K₂CeMgTe₄ (potassium cerium magnesium telluride) [P2/m]
functional: r2SCAN+rVV10
hole effective mass mh* at 5° from [100]: 1.0 m₀
hole effective mass along [010]: 2.1 m₀
effective hole mass along a direction tilted 5° from the normal to the a–b plane: 6.0 m₀